Computed values

Crystal; System; Method; Remark; Piezoelectric constant e33 [C/m²]; Piezoelectric constant e31 [C/m²]; Piezoelectric constant e15 [C/m²]; Piezoelectric constant e31,f of a clamped film [C/m²]
Cd-doped wurtzite ZnO with Cd on 8.33% of cation sites; (0001) film at +1% biaxial strain, one quasi-random Zn44Cd4O48 cell, single domain; r2SCAN meta-GGA; not checked against measurements; 1.45; -0.56; -0.46; -1.39